DFT results

| Crystal | Symmetry | System | Method | Remark | Result |
|---|---|---|---|---|---|
| O vacancy near the interface of monoclinic HfO2(001) on amorphous SiO2 | - | distance to interface 2 = 6.2 Å, in a-SiO2, Si coordination number 2 | HSE | one site in one model; a metastable level; includes a wider rearrangement of the stack; not converged with the cell's size; this method missed its lab check | vertical +2→+1 transition level above the VBM of monoclinic HfO2 5.60 eV; E_relax after vertical transition (+2 → +1) 2.35 eV; vertical +1→+2 transition level above the VBM of monoclinic HfO2 1.07 eV; E_relax after vertical transition (+1 → +2) 2.19 eV; mass-weighted distortion ΔQ (+2/+1) 3.3 amu^½ Å |
| hydroxylated α-Al2O3(0001) surface with 15.3 bridging OH groups per nm² | - | surface O atom (bonded to H and 2 Al, and to Hf of the adsorbate; donating 2 H bonds to O; level with the adsorbate-free surface's top heavy atom; one of 3 alike) beside intact adsorbed HfBr4, areal coverage of 0.73 per square nanometer | HSE06 ΔSCF on r2SCAN+rVV10 geometries | its lab check passed, but had no case like this | BE(O 1s) relative to E_vac of the surface prior to adsorption (single-line experimental calibration) 536.10 eV; O 1s CLS relative to the substrate component 1.94 eV |
| low-density amorphous structure of InGaZnO4 at 4.75 grams per cubic centimetre | - | Zn atom (bonded to 4 O; 3.53 Å from the defect) at an O vacancy holding two H (charge +2; as one H on metal and a hydroxyl; the missing O was bonded to 1 In, 1 Ga and 1 Zn; nearest metals Ga at 1.8 Å, In at 2.1 Å, Zn at 2.6 Å, Ga at 3.1 Å and Zn at 3.8 Å) | HSE06 on r2SCAN geometries | such values missed their lab check; a learned potential made the glass | nuclear quadrupole coupling constant C_Q of ⁶⁷Zn 28.0 MHz |
| uncovered (0001) face of ruthenium | - | O atom (bonded to 2 H, and to Ru of the surface) of intact adsorbed H2O, areal coverage of 0.99 per square nanometer | PBEsol ΔSCF on r2SCAN+rVV10 geometries | - | EB(O 1s) (EF = 0, calibrated to one experimental line) 533.11 eV |
| CrB-type ScSi | Cmcm, #63 | (001) single crystal, transport along [100], fully diffuse surface scattering (p = 0) | r2SCAN + a Boltzmann size-effect model | not checked against measurements; its bulk resistivity comes from a calculation that missed its lab check | electrical resistivity at T = 295 K for a square cross-section interconnect line with 5 nm width 153 μΩ-cm; electrical resistivity at T = 295 K for a square cross-section interconnect line with 10 nm width 99.3 μΩ-cm; electrical resistivity at T = 295 K for a square cross-section interconnect line with 20 nm width 72.4 μΩ-cm |
| O-deficient Sn-doped monoclinic Hf0.5Zr0.5O2 (P21/c), 6.25% of cations replaced by Sn and 3.12% of O sites vacant without charge compensation | - | σ = 0, single SQS configuration, Hf15Zr15Sn2O62 | r2SCAN+rVV10 | - | average dynamical charge of Sn, Born (transverse) 3.34 e; average dynamical charge of Hf, Born (transverse) 5.22 e; average dynamical charge of Zr, Born (transverse) 5.30 e; average dynamical charge of O, Born (transverse) -2.65 e |
| rock salt TiC | - | interstitial N (N_i) diffusion, path: the lowest for long-range travel | r²SCAN | not checked against measurements | activation barrier for hopping 2.92 eV |
| tetragonal WSi2 | I4/mmm, #139 | randomly placed W atoms on Si sites, concentration 18% on the silicon sublattice, 12.2 per 100 sites overall | r2SCAN on PBEsol geometries | a cell changed shape, which a film might not allow | density of states at the Fermi level 0.30 states/(eV atom) |
| the reaction AlHBr2* → AlHBr* + Br* on Al-terminated Al3Ti(110) | - | - | harmonic transition-state theory on rev-vdW-DF2 | this method missed its lab check on barriers | log10(kf/s⁻¹) at 200 °C 9.8; log10(kf/s⁻¹) at 300 °C 10.3; log10(kf/s⁻¹) at 400 °C 10.6; log10 of the reverse rate coefficient in s⁻¹ per surface site at 300 °C, for unit coverages of the reacting species 12.5; log₁₀ of the surface reaction probability per collision from the gas phase at 300 °C 0.0 |
| Si(100)-(2×1), with one OH and one H on each dimer, and every OH on the same side of the row | - | surface Si atom (bonded to H and 2 Si, and to Mo of the adsorbate; 1.5 Å below the adsorbate-free surface's top heavy atom) beside reacted MoO2Cl2 (inserted into a surface Si-Si bond), coverage 0.85 per nm² | r2SCAN+rVV10 | other products may be lower | silicon–hydrogen bond length 1.49 angstrom; smallest bond length d(Si–Si) 2.35 angstrom; longest Si-Si bond distance 2.36 angstrom; Si–Mo bond length to the adsorbate 2.59 angstrom |
| an adlayer of SiH3 on Si-terminated CoSi2(111) | - | 1.12 nm² cell | RPBE//rev-vdW-DF2 | not checked against measurements | ΔEf per adsorbate at 6.3 nm^-2 vs. SiH4(g) and H2(g), mean -0.10 eV; ΔEf per adsorbate at 7.2 nm^-2 vs. SiH4(g) and H2(g), mean 0.01 eV; ΔEf per adsorbate at 8.1 nm^-2 vs. SiH4(g) and H2(g), mean 0.14 eV |
| amorphous SiO2 surface bearing 4.1 OH groups per nm² | - | reaction Ru(acac)2(CO)2 → Ru(acac)2(CO)* + CO (Ru(acac)2(CO)2 = bis(acetylacetonato)dicarbonylruthenium) at a full inhibitor layer of bis(dimethylamino)dimethylsilane (bound by SiMe2(NMe2)2 + H* → SiC4H12N* + C2H7N; 2.1 per nm²), less one molecule per cell,, cell footprint 1.45 nm² | HSE06-D3(BJ)//r2SCAN+rVV10 | not checked against measurements; one patch of a glass that a learned potential made; the reference layer relaxed to a lower form; the slab has a lower form | adsorbed-product state energy with respect to the isolated reactants 0.54 eV; overall reaction energy, separated reactants to separated products 0.78 eV |
| hexagonal Ba5Al5Sn | P-6m2, #187 | crystal structure from r2SCAN | LAK + Boltzmann transport with a constant mean free path | the same calculation in r2SCAN missed its lab check | ordinary RH at 295 K (H ∥ a, low-field limit, negative if electron-like) 13.8 ×10⁻¹⁰ m³/C; normal Hall coefficient at 295 K in a weak magnetic field parallel to c (negative for n-type conduction) -5.20 ×10⁻¹⁰ m³/C; ordinary RH at 295 K (low-field limit, directional average, negative if electron-like) 7.44 ×10⁻¹⁰ m³/C |
| clean (110) facet of W | - | reaction Mo(PhEt)2 → C16H19Mo* + H* (by C-H scission; Mo(PhEt)2 = bis(ethylbenzene)molybdenum) at a full inhibitor layer of (dimethylamino)trimethylsilane (bound by SiMe3(NMe2) → SiC5H14N* + ½ H2; 2.0 per nm²), supercell area 1.48 nm², p_gas = 10 Pa | transition-state theory on rev-vdW-DF2//r2SCAN+rVV10 | not checked against measurements; a structure isn't fully relaxed; an unconfirmed saddle; assumes that the H is carried off; other bonds change too; the inhibitors move aside, over an unknown barrier; with estimated vibrations | common logarithm of the net per-site reaction rate in s⁻¹ at 150 °C, competition from other reactions ignored -11.4; common logarithm of the net per-site reaction rate in s⁻¹ at 250 °C, competition from other reactions ignored -9.8; common logarithm of the net per-site reaction rate in s⁻¹ at 350 °C, competition from other reactions ignored -8.7 |
| otherwise hydrogen-covered silicon (001)-(2×1) surface | - | reaction Ge2H6(g) → Ge2H5* + H* (dissociative adsorption) at the two atoms of one dimer (bare Ge and bare Ge), cell cross-section 2.36 nm² parallel to the surface | rev-vdW-DF2//r2SCAN+rVV10 | not checked against measurements | precursor-state adsorption energy before reaction (negative = bound) -0.50 eV; reaction energy ΔE, separated reactants → product -1.81 eV |
| the gas-phase dissociative ionization e⁻ + SeHF → SeH⁺ + F + 2 e⁻ | - | - | PBE0-D3(BJ)//ωB97X-D3(BJ) | not checked against measurements | reaction threshold energy from thermochemistry at 0 K 12.98 eV |
| S on Hf's site in free-standing monolayer 1T-HfS2 | - | - | HSE | one charge is never the lowest in HSE06 (negative U); such values missed their lab check | acceptor ionization energy (0/1−) 1.95 eV; transition level ε(0/1−) measured down from the CBM 0.23 eV; (0/-1) charge transition level relative to the vacuum level -5.10 eV; transition level ε(1−/2−) measured from the VBM 1.90 eV; transition level ε(1−/2−) measured down from the CBM 0.28 eV; (-1/-2) charge transition level relative to the vacuum level -5.16 eV |
| rutile-structured TiO2 | - | (001) layer biaxially strained by +2%, I-4 space group | DFT-LDA | not checked against measurements; its symmetry isn't settled | strain-induced energy change ΔE from the zero-stress state 28.7 meV per formula unit; mean in-plane stress σ∥ (tension positive) 6.9 GPa |
| rock salt LuS | - | (111) single crystal, transport along [10-1], fully diffuse surface scattering (p = 0) | r2SCAN + a Boltzmann size-effect model | not checked against measurements; its bulk resistivity comes from a calculation that missed its lab check; the phonons aren't converged | electrical resistivity at T = 295 K for a square cross-section interconnect line with 5 nm width 45.1 μΩ-cm; electrical resistivity at T = 295 K for a square cross-section interconnect line with 10 nm width 35.1 μΩ-cm; electrical resistivity at T = 295 K for a square cross-section interconnect line with 20 nm width 30.4 μΩ-cm |
| MoS2(bottom)/MoS2(middle)/WS2(top) trilayer in AbA CaC AcA registry | - | registry given bottom first, anions in caps, strained to a shared lattice constant a | DFT-LDA | not checked against measurements | valence band edge referenced to the upper vacuum level -5.420 eV; EC − E_vac,top -4.438 eV |
| ZnO | - | Ta_Zn, q = +3, defect density 1×10²⁰ cm⁻³, without phonon-carrier scattering, orientational average | PBEsol (partly with r2SCAN force constants) + T-matrix and Boltzmann transport | the same calculation in r2SCAN missed its lab check on dopants that give free carriers; the defect's scattering is probably a little low | kL (T = 200 K) 25.5 W/(m·K); kL (T = 400 K) 15.7 W/(m·K); kL (T = 600 K) 11.2 W/(m·K) |
| cubic ordered InAs0.25P0.75 | P-43m, #215 | Mo_i, atomically ordered alloy | DD-RSH-CAM | a lower state may be missing; less sure for a partly filled d or f shell; a charge may not be stable; this method missed its lab check | transition level ε(2+/1+) measured from the VBM 0.87 eV; transition level ε(2+/1+) measured down from the CBM 0.30 eV; transition level ε(1+/0) measured from the VBM 0.96 eV; donor ionization energy (1+/0) 0.22 eV |
| formation of Mo(CO)4* and NH* from Mo(NH)(CO)4* on the Mo/N-terminated (001) facet of β-phase Mo2N | - | - | harmonic transition-state theory on r2SCAN+rVV10//rev-vdW-DF2 | the same calculation in rev-vdW-DF2 missed its lab check on barriers | log10(kf/s⁻¹) at 200 °C 6.4; log10(kf/s⁻¹) at 300 °C 7.6; log10(kf/s⁻¹) at 400 °C 8.5 |
| two-atom system of uncharged Al and Cs in free space | - | lowest state found, referenced to the free atoms | scalar-relativistic MP2 | not checked against measurements | pair interaction energy at an interatomic distance of 0.4 Å 2457.6 eV; pair interaction energy at an interatomic distance of 0.8 Å 307.7 eV; pair interaction energy at an interatomic distance of 0.9 Å 202.2 eV; pair interaction energy at an interatomic distance of 1 Å 139.2 eV; pair interaction energy at an interatomic distance of 1.1 Å 98.96 eV; pair interaction energy at an interatomic distance of 1.2 Å 71.33 eV |